DFT results

DD-PBE0 on HSE06 geometries predicts that H in an interstitial position (H_i) in zinc-blende SiGe (an ordered alloy, charge 0, spin 1/2, about C3v symmetry, nucleus: Ge with 4 Si at 2.40 to 2.42 Å, 4.0 Å from the atom with the most spin, mean of 3 alike) (remark: this charge is never the stable one; probably depends on the cell's size; sensitive to the k-mesh; the isotropic part lacks core polarization) has an isotropic ⁷³Ge hyperfine coupling a of -1.64 MHz and an axial ⁷³Ge hyperfine coupling b (A∥ = a + 2b) of -1.38 MHz.

DD-PBE0 on HSE06 geometries predicts that a native Ge interstitial (Ge_i) in germanium (Ge) (at the measured lattice, charge +1, spin 1/2, about Cs symmetry, nucleus: Ge with 4 Ge at 2.41 to 2.44 Å, 7.33 Å from the atom with the most spin) (remark: this charge is never the stable one; the isotropic part lacks core polarization) has an isotropic ⁷³Ge hyperfine coupling a of -8.42 MHz and an axial ⁷³Ge hyperfine coupling b (A∥ = a + 2b) of -1.38 MHz.

DD-PBE0 on HSE06 geometries predicts that the Ge vacancy (V_Ge) in rutile germanium(IV) oxide [P42/mnm, No. 136] (charge -3, spin 1/2, about C1 symmetry, nucleus: Ge with 6 O at 1.86 to 1.92 Å, 1.92 Å from the atom with the most spin) (remark: the isotropic part lacks core polarization) has an isotropic ⁷³Ge hyperfine coupling a of 10.7 MHz and an axial ⁷³Ge hyperfine coupling b (A∥ = a + 2b) of 0.27 MHz.